Computed values

CrCo5 (space group P-62m, no. 189), in the unit cell of CrIr5 | PBEsol (remark: doubtful) | average nearest-neighbour interatomic distance 2.629 angstrom | average of the 12 shortest interatomic distances from the Co site 2.675 angstrom
K2LaYO4 (space group P2/m, no. 10), shear strain of +2.25% between the [010] and [001] directions | r2SCAN | average nearest-neighbour interatomic distance 2.454 angstrom | minimum distance from La to its nearest neighbors 2.426 angstrom | longest La–X distance (X = first-shell neighbor) 2.446 angstrom
Zr2Mg (space group I4/mmm, no. 139), in the unit cell of Zr2Cd | r2SCAN | average nearest-neighbour interatomic distance 3.094 angstrom | average of the 12 shortest interatomic distances from the Mg site 3.190 angstrom
InGa2NAs2 (space group Imm2, no. 44), shear strain of +3.38% between the [100] and [001] directions | r2SCAN | average nearest-neighbour interatomic distance 2.274 angstrom | minimum distance from N to its nearest neighbors 2.099 angstrom | longest N–X distance (X = first-shell neighbor) 2.241 angstrom
dipotassium diselenide (space group P6_3/mmc, no. 194), in the unit cell of KTe | HSE06 | average nearest-neighbour interatomic distance 3.019 angstrom | mean first-shell distance ⟨R⟩ for the Se site 2.421 angstrom
Sc3Ag2Zn (space group P4/mmm, no. 123), in the unit cell of Sc3Cu2Zn | PBEsol | average nearest-neighbour interatomic distance 2.793 angstrom | average of the 8 shortest interatomic distances from the Ag site 2.831 angstrom
CdHg2Zn2S5 (space group R3m, no. 160), in the unit cell of MgHg2Zn2S5 | r2SCAN | average nearest-neighbour interatomic distance 2.401 angstrom | average of the 4 shortest interatomic distances from the Cd site 2.494 angstrom
Ti6Mn3Al2Tl (space group Cmmm, no. 65), in the unit cell of Ti6Mn3TlIn2 | r2SCAN | average nearest-neighbour interatomic distance 2.662 angstrom | average of the 12 shortest interatomic distances from the Al site 2.972 angstrom
aluminium monoxycarbide (space group P-4m2, no. 115), +2% biaxial strain parallel to (001), zero out-of-plane strain | r2SCAN | average nearest-neighbour interatomic distance 1.951 angstrom | minimum distance from O to its nearest neighbors 1.987 angstrom | longest O–X distance (X = first-shell neighbor) 1.987 angstrom
YTiRuAg (space group P4mm, no. 99), in the unit cell of YScRuAg | r2SCAN | average nearest-neighbour interatomic distance 2.834 angstrom | average of the 13 shortest interatomic distances from the Ti site 2.995 angstrom
ZnLaNi2As2 (space group P-3m1), on the lattice of MgLaNi2As2 | r2SCAN | average nearest-neighbour interatomic distance 2.587 angstrom | average of the 12 shortest interatomic distances from the Zn site 2.703 angstrom
Cd4SnTe5 (space group Immm, no. 71), in the unit cell of Pb4SnTe5 | r2SCAN | average nearest-neighbour interatomic distance 3.189 angstrom | average of the 6 shortest interatomic distances from the Cd site 3.248 angstrom